First-principles data

At the HSE06 (on a learned potential's structures, which DFT didn't relax again where its forces were small, with any size correction from that potential's own relaxations, and in HSE06's lattice) level, Y20Hf9N32 in R32 (ion: Cu, by: interstitial, directions: 1) shows a copper interstitial migration energy along the most favorable pathway (HSE06) of 5.87 eV.